Calculated properties

When ordered La3Zn2Al0.5In0.5 (space group I4/mmm) is calculated with DFT (r2SCAN), the calculated band gap is 0.00 eV.
We ran DFT (r2SCAN) on cubic AlN (space group F-43m) (-3% biaxial strain in the (001) plane) and found that its calculated band gap is 3.75 eV. In the lab, unstrained AlN (zincblende, F-43m) shows a band gap of 5.34 eV.